DFT results

Na4 O12 Sb1 Ta3 (P-1)
functional: SevenNet-0 (machine-learned potential)
bulk modulus: 120 GPa

Al1 As2 B1 In1 P1 (C222₁)
functional: PBE+D3(BJ)
remark: doubtful: it includes the strain energy of another functional's geometry
formation energy: 0.0 eV/atom

tetragonal rutile VO₂
functional: PBEsol
density of states within about 0.2 eV of the Fermi level: 0.503 states/eV per atom
spin polarisation near the Fermi level: 82.99 %
largest spin moment on one atom: 1.015 μB

Pb3 S1 Se2 (Immm), (001)-oriented surface, 19.2 Å film
functional: LDA
remark: doubtful: the gap is so narrow that the bands may be crossed or inverted
calculated band gap: 0.1 eV

Al2 Ga3 In1 N6 (P31m)
functional: PBEsol
mean electron effective mass: 0.20 m_e

MnFe3 (Cmmm), (010) surface, 4.0 Å film
functional: PBE
remark: doubtful
surface energy: 2.4 J/m2

Li1 Rh1 (P-6m2), neutral Liᵢ, 36-atom cell, Li-rich
functional: PET-MAD-S 1.6 (machine-learned potential)
formation energy: 1.0 eV

As2 Ga1 In3 N2 (Fmm2)
functional: PET-OMat-S (machine-learned potential)
bulk modulus: 76 GPa